Calculated properties

bare amorphous Al2O3, surface Al atom (bonded to 5 O; 3.0 Å below the adsorbate-free surface's top heavy atom) beside reacted ZnEt2 (split into C2H5Zn (on O) and C2H5 (on Al)), coverage 0.90 per nm² / r2SCAN+rVV10 (remark: one small patch, and a learned potential made the glass; other products may be lower) / minimum bond distance r_min(Al–O): 1.77 Å / maximum Al–O bond length: 2.10 Å